First-principles data

DD-PBE0 run on N on O's site in amorphous In-Zn oxide (In:Zn = 1:3), Fermi level at the conduction band minimum, against ½N2 and ½O2 (remark: a learned potential made the glass; not checked against measurements, and a related check on crystals missed) finished: standard deviation of the defect formation energy across sites (q = +1) = 0.53 eV, standard deviation of the defect formation energy across sites (q = -1) = 0.24 eV
DFT (r2SCAN) run on HfZrO4 (HZO) (Pc), complex formed by a F substitutional on O and a Ga substitutional on Hf, ferroelectric orthorhombic phase with alternating (001) planes of Hf and Zr, q = 0, at the O site neighboring 2 Hf at 2.04–2.13 Å and 1 Zr at 2.17 Å finished: Bader charge of one O atom 3.0 Å from the defect center = -1.32 e, Bader charge of one O atom 3.1 Å from the defect center = -1.33 e, average partial charge from Bader analysis of 2 oxygen atoms 3.2 Å away from the defect center = -1.33 e, average partial charge from Bader analysis of 2 oxygen atoms 3.3 Å away from the defect center = -1.34 e, Bader charge of one O atom 3.7 Å from the defect center = -1.33 e, Bader charge of one O atom 3.9 Å from the defect center = -1.32 e
ωB97M-V//ωB97X-D3(BJ) run on O atom loss from gas-phase AsOF⁻ to give AsF⁻ (remark: not checked against measurements) finished: dissociation energy D_0 = 5.73 eV
ωB97M-V/SMD//B3LYP-D4 with no outer waters run on aqueous conversion of [Ni(C5H7NO4)(H2O)3] (octahedral, triplet, ligand bound by 1 amine N and 2 carboxyl O) to [Ni(C5H7NO4)(H2O)4] (octahedral, triplet, ligand bound by 1 amine N and 1 carboxyl O), balanced by liquid water; ligand, in any protonation state: L-glutamate (remark: not checked against measurements) finished: ΔG⦵ at 25 °C = 29.6 kJ/mol
transition-state theory on rev-vdW-DF2//r2SCAN+rVV10 run on bare Mo(110), reaction [C2H5O]* + Ru(tmm)(CO)3 → [C2H5O]Ru(tmm)(CO)2* + CO (Ru(tmm)(CO)3 = tricarbonyl(trimethylenemethane)ruthenium) at a full inhibitor layer of ethanol (bound by EtOH → C2H5O* + ½ H2; 5.9 per nm²), 1.54 nm² cell, gas at 10 Pa (remark: not checked against measurements; from a constrained structure, not a true saddle; with estimated vibrations) finished: log10(k/s⁻¹) from the adsorbed state at 250 °C = -17.4
HSE06 ΔSCF on r2SCAN geometries run on amorphous In-Ga-Zn-O (In:Ga:Zn = 3:2:1), Zn atom (neighbours O at 1.98, 2.06, 2.09 and 2.19 Å; H at 1.81 Å; nearest metal In at 3.15 Å; 1.81 Å from the defect) at interstitial H (charge -1; as H on metal; nearest metals Zn at 1.8 Å, In at 1.9 Å, Ga at 2.9 Å, Zn at 3.1 Å and In at 3.1 Å) (remark: not checked against measurements; a learned potential made the glass; usually not the lowest form at this charge; without the cell's charged background, about 0.2 eV higher per unit of positive charge) finished: Zn 2p chemical shift in binding energy, referenced to the average of all Zn sites in the defect-free film = -0.16 eV
r2SCAN+rVV10 run on PSG with a 1:8 P:Si atomic ratio (modeled as Si32P4O74), reaction P-O + HF → P-F + H-O of one molecule with one P-O bond, single 1.58 Å bond picked for low TS energy, attacked P 4-fold coordinated by O, leaving O 2-fold coordinated by P, bond angle at that O 132° (remark: barely checked against measurements; the glass is a bond-switching model; other bonds change too; probably about 0.2 eV too low, to judge by coupled cluster on molecules; the highest of 3 saddles; the H passes by way of another atom; a higher saddle may lie on the way) finished: ΔE‡ (relative to the separated gas molecule and glass) = 0.34 eV
CCSD(T)//ωB97X-D3(BJ) run on dissociative ionization of gas-phase BF2(OH2) by electron impact to give BF(OH2)⁺ + F + 2e⁻ (remark: not checked against measurements) finished: thermochemical reaction threshold ΔE(0 K) = 13.02 eV
LAK ΔSCF on r2SCAN geometries run on a-InGaZnO4 (cooling rate 3 K/ps), O atom (neighbours Ga at 1.81 Å (which has 4 O), Ga at 1.84 Å (4 O), In at 2.21 Å (6 O); H at 2.24 Å; 2.24 Å from the defect) at an O vacancy holding two H (charge 0; as two H on metals; the missing O was bonded to 2 In and 1 Zn; nearest metals In at 2.0 Å, In at 2.1 Å, Zn at 2.2 Å, Ga at 2.9 Å and Zn at 3.3 Å) (remark: not checked against measurements; a learned potential made the glass) finished: O 1s chemical shift in binding energy, referenced to the average of all O sites in the defect-free film = -0.07 eV
RPBE on r2SCAN geometries run on TiAlN2 (I41/amd), Zn migration by the interstitial mechanism, an ordered alloy (remark: not checked against measurements) finished: barrier to long-range 3D migration = 0.65 eV, formation energy of the highest transition state for Zn migration, referenced to bulk Zn = 9.78 eV
r2SCAN molecular dynamics run on clean W(110), one impact of a neutral 25 eV Ar atom, incident along the normal, on a line that passes 0.87 Å from W at the top and 0.84 Å from W 2.1 Å below the top, slab at 0 K (remark: not checked against measurements; one trajectory, not a mean) finished: kinetic energy E_k of Ar after scattering from the surface = 15.26 eV, energy ratio E_1/E_0 of the scattered Ar projectile = 61.0 %, angle of reflection θ_r of Ar relative to the normal = 41 deg, angle between the incident and final velocities of the scattered Ar = 139 deg
DLPNO-CCSD(T)/CBS//B3LYP-D4 plus ωB97M-V/SMD solvation run on cleavage of the Si-H bond in Si(OH)F2-H by aqueous F⁻, with 3 extra explicit water molecules and 1 M etchant, via an associative route (remark: this method missed its lab check) finished: largest free energy barrier at 25 °C measured from the reactants or any preceding minimum = 110.9 kJ/mol, log10 of the reaction rate per bond in 1/s from the Eyring equation at 25 °C with 1 M etchant = -6.6